DFT results

Compound, Space group, Functional, Remark, Formation energy referenced to the P4/mmm phases of Ti2WCo and Ti2WNi [meV atom⁻¹]
Ti6W3CoNi2, No. 65, r2SCAN, "doubtful: a missing or small moment may come from starting with too little spin, or none", 14.35
Ti6W3Co2Ni, No. 65, r2SCAN, "doubtful: a missing or small moment may come from starting with too little spin, or none", 28.46